Calculated properties

Compound	Symmetry	Case	Method	Remark	Result
ZrIr4Sn6	No. 121	(001) facet, 4.8 Å slab	SOGGA	doubtful: it includes the strain energy of another functional's geometry	E_surf 1.37 J m-2
GdAlF6	No. 225	-	HISS	-	net magnetization 0.88 Bohr magnetons per atom